DFT results

We ran DD-PBE0 on HSE06 geometries on the complex formed by Al-site La and interstitial O (La_Al–O_i) in corundum (Al2O3) (charge +1, spin 1/2, about C1 symmetry, nucleus: Al with 6 O at 1.77 to 1.96 Å, 1.78 Å from the atom with the most spin) and found that its ²⁷Al quadrupolar coupling constant is -9.49 MHz and its site spin magnetisation (Voronoi-cell integration) is -0.004 electrons.
When the complex formed by Al-site Ti and Al-site Zr (TiAl–ZrAl) in AlN (charge -1, spin 1/2, about Cs symmetry, nucleus: Al with 4 N at 1.85 to 1.91 Å, 4.08 Å from the atom with the most spin, mean of 2 alike) is calculated with DD-PBE0 on HSE06 geometries (remark: the ground state is unsure), the ²⁷Al quadrupolar coupling constant is -2.65 MHz and the site spin magnetisation (Voronoi-cell integration) is 0.024 electrons.